Simulation summary

Q: What does HSE06 on r2SCAN geometries give for 1/2[1-10](111) slip in germanium (Ge) in Fd-3m, cubic (on the shuffle plane, hole density n_h = 10×10²⁰ /cm³ (free carriers)) (remark: not checked against measurements; the cell has little or no gap)?
A: The unstable stacking energy, atoms relaxed only perpendicular to the fault plane is 1577 mJ/m².

Task: estimate the RPBE on r2SCAN geometries result for 1/2[110](001) slip in iridium (Ir) in Fm-3m, cubic (remark: not checked against measurements).
Answer: unstable stacking energy, atoms relaxed only perpendicular to the fault plane 1053 mJ/m²

Q: What does PBEsol on r2SCAN geometries give for 1/3[-12-10](10-10) slip in zirconium (Zr) in P63/mmc, hexagonal (2% biaxial tensile strain in the plane) (remark: not checked against measurements)?
A: The γ_usf, relaxed parallel as well as perpendicular to the slip plane is 298 mJ/m².

Q: What does RPBE on r2SCAN geometries give for slip by [100] on (011) in MoSi2 in I4/mmm (between atomic planes 0.95 Å apart, under 3% compressive strain along the plane's normal, counting the work against that constant stress) (remark: not checked against measurements)?
A: The unstable stacking energy, atoms relaxed only perpendicular to the fault plane is 2310 mJ/m².

Task: estimate the LDA on r2SCAN geometries result for slip by 1/2[1-10] on (111) in SiC in F-43m (in the shuffle set) (remark: not checked against measurements).
Answer: γ_usf, relaxed parallel as well as perpendicular to the slip plane 3451 mJ/m²

Q: What does LDA on r2SCAN geometries give for 1/2[1-10](111) slip in metallic lead (Pb) in Fm-3m, cubic (remark: not checked against measurements)?
A: The unstable stacking energy, atoms relaxed only perpendicular to the fault plane is 138 mJ/m².

Task: estimate the r2SCAN meta-GGA result for 1/3[-12-10](10-10) slip in cadmium selenide (CdSe) in P63mc, hexagonal (narrowly spaced planes, interplanar spacing 1.25 Å) (remark: not checked against measurements).
Answer: γ_usf, relaxed parallel as well as perpendicular to the slip plane 833 mJ/m² and fractional slip displacement at the energy maximum, with lateral as well as normal relaxation 0.5

Q: What does PBEsol on r2SCAN geometries give for 1/3[1-100](0001) slip in rhenium (Re) in P63/mmc, hexagonal (biaxially compressed by 2% in the plane) (remark: not checked against measurements)?
A: The unstable stacking energy, atoms relaxed only perpendicular to the fault plane is 792 mJ/m² and the generalized stacking fault energy (GSFE) at the end of the slip path, relaxed only normal to the fault plane is 223 mJ/m².

Task: estimate the HSE06 on r2SCAN geometries result for 1/2[1-10](111) slip in zinc(II) selenide (ZnSe) in F-43m, cubic (shuffle-set slip, 2×10²⁰ conduction electrons per cubic centimeter) (remark: not checked against measurements).
Answer: unstable stacking energy, atoms relaxed only perpendicular to the fault plane 822 mJ/m²

Task: estimate the RPBE on r2SCAN geometries result for 1/2[1-11](110) slip in molybdenum (Mo) in Im-3m, cubic (2% biaxial tensile strain in the plane) (remark: not checked against measurements).
Answer: unstable stacking energy, atoms relaxed only perpendicular to the fault plane 1388 mJ/m²

Task: estimate the RPBE on r2SCAN geometries result for 1/3[2-1-10](01-10) slip in vanadium disilicide (VSi2) in P6222, hexagonal (interlayer distance across the slip plane: 0.64 Å) (remark: not checked against measurements).
Answer: unstable stacking energy, atoms relaxed only perpendicular to the fault plane 2673 mJ/m²

Task: estimate the HSE06 on r2SCAN geometries result for 1/2[1-10](111) slip in indium(III) phosphide (InP) in F-43m, cubic (on the shuffle plane, slip plane stretched equibiaxially by 2%) (remark: not checked against measurements; the cell has little or no gap).
Answer: unstable stacking energy, atoms relaxed only perpendicular to the fault plane 1113 mJ/m²

Task: estimate the PBEsol on r2SCAN geometries result for 1/2[1-11](110) slip in cobalt aluminide (CoAl) in Pm-3m, cubic (3% tensile strain normal to the plane, including the work done against the constant normal stress) (remark: not checked against measurements).
Answer: γ_usf, relaxed parallel as well as perpendicular to the slip plane 1046 mJ/m²

Q: What does LDA on r2SCAN geometries give for 1/3[-12-10](10-10) slip in titanium (Ti) in P63/mmc, hexagonal (ε_⊥ = −3% (tension positive), energies as enthalpies at the resulting constant normal stress) (remark: not checked against measurements)?
A: The γ_usf, relaxed parallel as well as perpendicular to the slip plane is 319 mJ/m².

Task: estimate the PBEsol on r2SCAN geometries result for 1/2[1-10](111) slip in gallium antimonide (GaSb) in F-43m, cubic (shuffle set, 3% tensile strain normal to the slip plane, including work against the constant normal stress) (remark: not checked against measurements).
Answer: unstable stacking energy, atoms relaxed only perpendicular to the fault plane 847 mJ/m²

Q: What does LDA on r2SCAN geometries give for 1/2[1-10](110) slip in boron phosphide (BP) in F-43m, cubic (remark: not checked against measurements)?
A: The unstable stacking energy, atoms relaxed only perpendicular to the fault plane is 4831 mJ/m².

Task: estimate the HSE06 on r2SCAN geometries result for slip by 1/3[-1-123] on (11-22) in ZnS in P63mc (between atomic planes 1.22 Å apart) (remark: not checked against measurements).
Answer: unstable stacking energy, atoms relaxed only perpendicular to the fault plane 1259 mJ/m²

Task: estimate the LDA on r2SCAN geometries result for 1/2[1-10](111) slip in titanium aluminide (TiAl) in P4/mmm, tetragonal (remark: not checked against measurements).
Answer: unstable stacking energy, atoms relaxed only perpendicular to the fault plane 954 mJ/m²

Q: What does LDA on r2SCAN geometries give for 1/2[1-10](111) slip in cadmium telluride (CdTe) in F-43m, cubic (on the shuffle plane) (remark: not checked against measurements)?
A: The γ_usf, relaxed parallel as well as perpendicular to the slip plane is 408 mJ/m².

Q: What does RPBE on r2SCAN geometries give for 1/3[1-100](0001) slip in ruthenium metal (Ru) in P63/mmc, hexagonal (2% biaxial tensile strain in the plane) (remark: not checked against measurements)?
A: The unstable stacking energy, atoms relaxed only perpendicular to the fault plane is 926 mJ/m² and the generalized stacking fault energy (GSFE) at the end of the slip path, relaxed only normal to the fault plane is 647 mJ/m².

Task: estimate the r2SCAN meta-GGA result for slip by [10-1] on (101) in TiO2 in P42/mnm (between atomic planes 0.76 Å apart) (remark: not checked against measurements; the crystal is soft or unstable, so it depends on the cell's height).
Answer: γ_usf, relaxed parallel as well as perpendicular to the slip plane 1910 mJ/m² and fractional slip displacement at the energy maximum, with lateral as well as normal relaxation 0.25

Task: estimate the PBEsol on r2SCAN geometries result for [001](010) slip in germanium oxide (GeO2) in P42/mnm, tetragonal (interlayer distance across the slip plane: 0.49 Å) (remark: not checked against measurements).
Answer: unstable stacking energy, atoms relaxed only perpendicular to the fault plane 3038 mJ/m²

Q: What does PBEsol on r2SCAN geometries give for [0001](11-20) slip in titanium diboride (TiB2) in P6/mmm, hexagonal (interlayer distance across the slip plane: 1.51 Å) (remark: not checked against measurements)?
A: The unstable stacking energy, atoms relaxed only perpendicular to the fault plane is 4799 mJ/m².

Task: estimate the LDA on r2SCAN geometries result for 1/2[110](001) slip in tantalum monocarbide (TaC) in Fm-3m, cubic (remark: not checked against measurements).
Answer: unstable stacking energy, atoms relaxed only perpendicular to the fault plane 2642 mJ/m²